Simulation summary

Within transition-state theory on r2SCAN+rVV10, SiH4 adsorbed on amorphous SiO2 with 4.1×10¹⁴ OH/cm² (lateral cell area 1.45 nm², under 10 Pa of gas) (remark: not checked against measurements; one patch of a glass that a learned potential made; the slab has a lower form) is found to have a log10 of the equilibrium fractional coverage of the molecular (non-dissociated) precursor state at 250 °C, ignoring its reactions of -7.4.

gaseous MoO2(SiCl2F)F was studied in ωB97X-D3(BJ) (remark: a species has a lower, rearranged form), where its dipole moment μ equals 1.26 D.

CH3NCCH2* dissociation into CH3N* and CH2C* on the Al/Ni-terminated NiAl(110) surface was studied in harmonic transition-state theory on r2SCAN+rVV10//rev-vdW-DF2 (remark: the same calculation in rev-vdW-DF2 missed its lab check on barriers), where its decadic logarithm of the forward rate coefficient in s⁻¹ at 200 °C equals 1.0, its decadic logarithm of the forward rate coefficient in s⁻¹ at 300 °C equals 3.1, its decadic logarithm of the forward rate coefficient in s⁻¹ at 400 °C equals 4.6, its base-10 logarithm of the per-site reverse rate constant in s⁻¹ at 300 °C and unit coverages equals 1.7 and its log10 of the reaction probability per gas-surface collision at 300 °C equals 0.0.

Within PBEsol on r2SCAN+rVV10 geometries, a zero-bias MIM junction of FE Hf0.5Zr0.5O2(001) (Pca2_1) with W(110) on both sides (8 cation planes thick, ordered alloy, bcc W strained to fit the film, abrupt single-domain model, polarization counted from cubic fluorite, with W in place of all the outermost cations and 1 O added for each outermost cation at its top interface) (remark: not checked against measurements; such voltages were far off in lab checks, mostly with the wrong sign) is found to have a built-in voltage V_bi (top minus bottom electron barrier, D = 0) of 0.05 V.

Within r2SCAN, Li2LaTa2O7 (I4/mmm) (r2SCAN structure) is found to have a ballistic conductance per unit area across the (001) plane of 0.00872 ×10¹⁵ S/m², a ballistic conductance per unit area across the (100) plane of 0.235 ×10¹⁵ S/m², a ballistic conductance per unit area across the (110) plane of 0.247 ×10¹⁵ S/m², a ballistic conductance per unit area across the (101) plane of 0.230 ×10¹⁵ S/m² and a ballistic conductance per unit area across the (111) plane of 0.244 ×10¹⁵ S/m².

Within r2SCAN+rVV10, adsorbed atomic Cl on an unpassivated amorphous InGaZnO4 surface (adsorbate loading of 0.86 per nm²) (remark: not checked against measurements; the gap nearly closes, so it's sensitive to the cell and method; one small patch, and a learned potential made the glass) is found to have an adsorption energy (negative if bound) of -2.04 eV and a binding energy relative to ½ Cl2 (negative = more stable than ½ Cl2) of -0.73 eV.

An O atom (bonded to 3 In and 1 Zn; 3.58 Å from the defect) at an O vacancy (charge +2; the missing O was bonded to 3 In; nearest metals In at 2.1 Å, In at 2.3 Å, In at 2.5 Å, In at 2.9 Å and In at 3.4 Å) in amorphous In-Ga-Zn oxide (In:Ga:Zn = 10:1:1) was studied in r2SCAN (remark: such values missed their lab check; a learned potential made the glass; the sign means little, as η is near 1), where its NQCC C_Q for ¹⁷O equals 2.23 MHz and its η (EFG) equals 0.97.

Within optB88-vdW//rev-vdW-DF2, cyclo[CH2CH2CH2CHCH](ads) on NiSi2(111), Si-terminated (remark: the same calculation in rev-vdW-DF2 missed its lab check) is found to have an adsorption energy E_ads (negative = bound) of -1.28 eV and an energy of formation from CH4(g) and H2(g) of 3.52 eV.

the first intermediate in the aqueous cleavage of the B-N bond of B(OH)2-NHBH2 (a cluster model of boron nitride) by HF with H3O⁺ (3 further explicit waters, etchant at 1 mol/L, its parts already together, associative path; at this point: adduct) was studied in ωB97M-V/SMD//B3LYP-D4, where its bond order (Wiberg) of the B–N linkage to the departing fragment equals 0.81, its IAO atomic charge at the B centre equals 0.91 e, its leaving-nitrogen IAO charge equals -0.81 e and its bond order (Wiberg) of the new B–F linkage equals 0.67.

Within r2SCAN-D4//ωB97X-D3(BJ), the gas-phase ion-pair formation e⁻ + isoprene → CH3C(CH2)CHCH⁺ (rearranged) + H⁻ + e⁻ (parent molecule: 2-methyl-1,3-butadiene) (remark: not checked against measurements) is found to have a 0 K thermochemical threshold energy of 10.73 eV.

Within PBEsol, a freestanding [100]-oriented nanowire, 0.86 nm in diameter, of Pt (No. 225) (15 atoms per unit cell) is found to have a proportion of bulk bonds up to 3.32 Å long missing from the unrelaxed as-cut structure of 32 % and a ratio of undercoordinated to total atoms N_uc/N_tot for the ideal bulk truncation of 80 %.

Within r2SCAN+rVV10, Si-doped monoclinic HfO2 (P21/c) with 12.5% of the cations substituted and the dopants clustered on neighboring sites (variable-cell relaxation to zero stress, Hf28Si4O64 supercell) (remark: the monoclinic phase is strongly distorted) is found to have a density (ρ) of 9.547 g cm⁻³ and an effective polar phonon frequency ω_eff of 293 cm-1.

A Se-vacancy complex (Se_Si–Va_Si) in Si (charge 0, spin 1, about C3v symmetry, nucleus: Si with 4 Si at 2.35 to 2.37 Å, 2.37 Å from the atom with the most spin, mean of 6 alike) was studied in r2SCAN on HSE06 geometries (remark: the ground state is unsure), where its ∫(ρ↑ − ρ↓) dV over the atom's Voronoi cell equals 0.045 electrons.

AlN constrained to the flat-layered hexagonal structure with In (8.33% of total cations) segregated to every second cation layer along [0001] (variable-cell relaxation to zero stress, Al44In4N48 supercell) was studied in r2SCAN+rVV10 (remark: not checked against measurements), where its a equals 3.324 angstrom and its c-axis lattice constant equals 4.235 angstrom.

A Cl atom (bonded to Ti, and to Rh of the surface; one of 2 alike) of intact adsorbed TiCl4 on bare Rh(111) surface (coverage = 1.01/nm2) was studied in r2SCAN+rVV10, where its Cl–Ti bond length equals 2.39 angstrom, its adsorbate–surface Cl–Rh bond length equals 2.46 angstrom and its height above the topmost non-hydrogen atom of the adsorbate-free surface equals 2.5 angstrom.

the gas-phase dissociative electron attachment e⁻ + SbH(NHMe)2 → Sb(NHMe)2 + H⁻ was studied in ωB97M-V//ωB97X-D3(BJ) (remark: not checked against measurements), where its 0 K thermochemical threshold energy equals 1.97 eV.

Within rev-vdW-DF2 with HSE06 band edges, a Si-for-O substitution in anatase TiO2 (No. 141) (each chemical potential set to the energy per atom of the pure element) (remark: an unsure finite-size correction; not checked against measurements) is found to have an energy of defect formation with the Fermi level at the gap centre of -4.65 eV and a favoured charge state with the Fermi energy at the middle of the band gap of 6 e.

P on Ga's site in zinc-blende GaP (F-43m) (charge +2, Td symmetry, local vibrational mode: the only one found about its light atoms, 3-fold degenerate) was studied in r2SCAN (remark: further local modes may be missing; may lie within the host's longitudinal optical band), where its harmonic vibrational frequency equals 421 cm-1 and its ω_harm (64-site cell, 1 k-point) equals 417 cm-1.

Within r2SCAN, oxygen impurity at the CSL Σ3 (111)[1-10] symmetric tilt boundary in face-centred cubic iridium (solute on the Ir site 3.4 Å away from the interface plane, boundary area of 0.77 nm² per solute atom) (remark: this method missed its lab check; the solute relaxes over 1 Å off that site) is found to have a segregation energy from substitutional solution in bulk iridium (negative when the solute is bound) of -0.19 eV.

The etch step *MoCl2 + *Cl → MoCl3(g) (the Mo is an adatom, and takes Cl from the terrace) on Mo(110) with 3.6 Cl per nm² on its terrace (1.12 nm² cell) was studied in rev-vdW-DF2//r2SCAN+rVV10 (remark: not checked against measurements; a higher saddle may lie on the way; other bonds change too; the open-shell product is less sure), where its maximum energy climb along the path through desorption, from any state to a later one equals 6.10 eV.

[Ta(C3H2O4)(C3H3O4)(OH)2(H2O)] in aqueous solution (octahedral, singlet, ligand bound by 3 carboxyl O, protonated at carboxyl O; ligand, in any protonation state: malonate) was studied in ωB97M-V/SMD//B3LYP-D4 with 12 explicit outer waters, where its total IAO charge on the outer water molecules equals 0.15 e.

Within transition-state theory on CCSD(T)//PBE0-D3(BJ), the gas-phase reaction SiH2(NMe2)2 + NH3 → SiH(NH2)(NMe2)2 + H2 (remark: not checked against measurements; the barrier from the reactants' complex may be much higher) is found to have a base-10 logarithm of the per-molecule reaction rate in s⁻¹ at 200 °C and p(co-reactant) = 100 Pa of -14.9, a base-10 logarithm of the per-molecule reaction rate in s⁻¹ at 300 °C and p(co-reactant) = 100 Pa of -12.0 and a base-10 logarithm of the per-molecule reaction rate in s⁻¹ at 400 °C and p(co-reactant) = 100 Pa of -9.9.

the gas-phase dissociative ionization e⁻ + MoCl5(SMe) → MoCl5⁺ + SMe + 2 e⁻ was studied in r2SCAN-D4//ωB97X-D3(BJ) (remark: not checked against measurements), where its 0 K thermochemical threshold energy equals 9.72 eV.

a lone ruthenium atom on copper (111) carrying 25% of a monolayer of iodine was studied in transition-state theory on RPBE with r2SCAN+rVV10's prefactor (remark: not checked against measurements; the adatom is metastable, as it's lower once it enters or rearranges the surface; functionals disagree on its spin; the added element's arrangement is assumed), where its hopping rate per path in the easiest direction at 25 °C equals 7e+10 s⁻¹ and its hopping rate per path in the easiest direction at 100 °C equals 1.5e+11 s⁻¹.